Simulation summary

At the DFT-PBEsol level, ScZrSi2Sb2 (P4mm) shows an elastic constant C33 of 179.1 GPa, an elastic constant C44 of 85.98 GPa, a Poisson's ratio (Hill average) of 0.194, a longitudinal speed of sound in a polycrystal of 5.781 km/s, a transverse speed of sound in a polycrystal of 3.561 km/s and an elastic Debye temperature of 431.5 K.
At the DFT-PBEsol level, Sc4Au3In (R-3m) shows an elastic constant C33 of 174.7 GPa, an elastic constant C44 of 28.53 GPa, a Poisson's ratio (Hill average) of 0.352, a longitudinal speed of sound in a polycrystal of 4.000 km/s, a transverse speed of sound in a polycrystal of 1.913 km/s and an elastic Debye temperature of 237.8 K.
At the DFT-PBEsol level, SrAg2Al3 (#191) shows an elastic constant C33 of 162.2 GPa, an elastic constant C44 of 51.30 GPa, a Poisson's ratio (Hill average) of 0.239, a longitudinal speed of sound in a polycrystal of 5.120 km/s, a transverse speed of sound in a polycrystal of 2.997 km/s and an elastic Debye temperature of 365.9 K.
At the DFT (LDA) level, Na3HF2 (#164) shows an elastic constant C33 of 83.57 GPa, an elastic constant C44 of 33.59 GPa, a Poisson's ratio (Hill average) of 0.227, a longitudinal speed of sound in a polycrystal of 5.917 km/s, a transverse speed of sound in a polycrystal of 3.515 km/s and an elastic Debye temperature of 508.8 K.